When Zn on Si's site near the interface of amorphous SiO2 on amorphous InGaZnO4 (1.1 Å into the amorphous SiO2 from interface 1, at a site bonded to 4 O) is calculated with HISS (remark: one site in one model; shallow levels aren't counted; includes a wider rearrangement of the stack), the stable charge with the Fermi level at the VBM of amorphous InGaZnO4 is 2 e and the stable charge with the Fermi level at the CBM of amorphous InGaZnO4 is -2 e.
When an O vacancy with added N near the interface of amorphous Al2O3 on amorphous InGaZnO4 (2.4 Å into the amorphous InGaZnO4 from interface 1) is calculated with r2SCAN (remark: one site in one model; shallow levels aren't counted; includes a wider rearrangement of the stack; a more oxidized form may be more stable), the stable charge with the Fermi level at the VBM of amorphous InGaZnO4 is 5 e.
We ran TASK on interstitial O near the interface of amorphous HfO2 on amorphous InGaZnO4 (1.6 Å into the amorphous InGaZnO4 from interface 1, bonded to 1 In + 1 O + 1 Zn at charge 0, bonded to 1 Hf + 1 In + 1 Zn at charge -2) (remark: one site in one model; shallow levels aren't counted; includes a wider rearrangement of the stack) and found that its stable charge with the Fermi level at the VBM of amorphous InGaZnO4 is 0.00 e and its stable charge with the Fermi level at the CBM of amorphous InGaZnO4 is -2 e.